CsCe(BO3)(CN2) [P-1]; r2SCAN+rVV10; shear elastic modulus: 19 GPa; elastic modulus: 52 GPa
Na₂MnN₂ [Ibam, No. 72]; GGA-PBEsol; shear elastic modulus: 34 GPa; elastic modulus: 89 GPa